## Mn3Hf [#156]
r²SCAN results
shear modulus: 83 GPa
Young's modulus: 188 GPa

## RhFeLaSi2 [#129]
r²SCAN results
shear modulus: 76 GPa
Young's modulus: 187 GPa

## GaPSe2S2 [P21/c]
r²SCAN results
shear modulus: 7 GPa
Young's modulus: 16 GPa

## HfGeTe4 [#36]
r²SCAN+D4 results
shear modulus: 19 GPa
Young's modulus: 46 GPa

## Pd8LiSb2 [#71]
r²SCAN results
shear modulus: 40 GPa
Young's modulus: 109 GPa

## Gd5Te7 [#12]
r²SCAN results
shear modulus: 25 GPa
Young's modulus: 63 GPa

## Cu6Li [#148]
r²SCAN results
shear modulus: 50 GPa
Young's modulus: 133 GPa

## B2 AlRh [#221]
r²SCAN results
shear modulus: 117 GPa
Young's modulus: 298 GPa

## Hf5Sc3N8 [#166]
r²SCAN results
shear modulus: 187 GPa
Young's modulus: 451 GPa

## Cd4RbP3 [#123]
r²SCAN+rVV10 results
shear modulus: 16 GPa
Young's modulus: 42 GPa

## Zn2Cu6Ge [#2]
r²SCAN results
shear modulus: 34 GPa
Young's modulus: 94 GPa

## Cs2SbBr5 [#107]
r²SCAN+rVV10 results
shear modulus: 7 GPa
Young's modulus: 18 GPa